First-principles data

tetragonal As4Pt4Zr3 (I-42m), keeping the Zr3Pt4Sb4 lattice by r²SCAN => B_0 69 GPa